the reaction CH3CH2I* → C2H5* + I* on Ru(0001) precovered with 1.9 (Cp) per nm², 1.59 nm² cell
functional: rev-vdW-DF2
remark: this method missed its lab check on clean surfaces' barriers; any barrier to entering the layer is left out; further bonds break past the saddle
transition-state energy relative to the gas-phase reactant: -1.15 eV

ZB InP, Se-on-P substitution paired with a P vacancy (SeP–VP), charge +1, spin 1/2, about C1 symmetry, nucleus: In with 3 P at 2.56 to 2.62 Å and 1 In at 3.29 Å, 4.1 Å from the atom with the most spin
functional: r²SCAN on HSE06 geometries
remark: this charge is never the stable one
atomic spin population (Voronoi partitioning): 0.185 electrons

hexagonal AlV2C (space group P63/mmc), MAX phase, shear system (0001)[1-100], all other stress components held at zero
functional: r²SCAN
minimum eigenvalue of the acoustic tensor at 12.2% shear strain: 2.1 GPa

the reaction AlH3(N(CH3)3)* → AlH2(N(CH3)3)* + H* on Al/Ni-terminated NiAl(110) precovered with 1.2 iPr-dad per nm², 1.64 nm² cell, iPr-dad: 1,4-diisopropyl-1,4-diazabutadiene
functional: harmonic transition-state theory on optB88-vdW//rev-vdW-DF2
remark: the same calculation in rev-vdW-DF2 missed its lab check on clean surfaces' barriers; may be too fast, as any rise to the separated fragments isn't counted
log10 k_fwd (s⁻¹) at 200 °C: 12.5
log10 k_fwd (s⁻¹) at 300 °C: 12.7
log10 k_fwd (s⁻¹) at 400 °C: 12.8
log10 of the reactive sticking coefficient at 300 °C, neglecting site blocking by the layer: 0.0